We ran PBEsol+U on K₄CuAgSbBi (Cm) and found that its mixing energy relative to K₄Cu₂SbBi and K₄Ag₂SbBi in the Amm2 structure is 1.671 meV/atom.